Calculated properties

## Rb2PdF5 (P4/mmm), at p = 5 GPa
r2SCAN results
wavenumber of the lowest-lying optical phonon at the Brillouin zone centre (negative if imaginary): 73.62 1/cm

## CaBi2O6 (P-31m), (0001) biaxial strain, ε = +1%
BLYP+D3(BJ) results
remark: doubtful: it relaxed to a cell whose proportions differ from the given one's by over 8%
wavenumber of the lowest-lying optical phonon at the Brillouin zone centre (negative if imaginary): 49.09 1/cm

## In2N (P6_3mc)
PET-OMAD-S (machine-learned potential) results
remark: without LO-TO splitting
highest phonon wavenumber at q = 0 (without LO–TO splitting): 256 1/cm

## Sr4SSe3 (P4/mmm)
HSEsol results
calculated Eg^dir: 3.034 eV

## γ''-NbNi3, uniaxial strain ∥ [001]: +2%
r2SCAN results
calculated band gap Eg: 0.0 eV

## CsNa2P (R-3m)
HSE06 results
calculated Eg^dir: 0.821 eV

## Zr2TiSi6 (C222)
r2SCAN results
room-temperature resistivity: 22 μΩ-cm

## SrMoF6 (R-3)
PET-OMat-S (machine-learned potential) results
VRH shear modulus G: 17.54 GPa
Hill-averaged Young's modulus: 46.78 GPa
c11: 71.39 GPa
c12: 25.48 GPa
c13: 43.15 GPa
c33: 54.62 GPa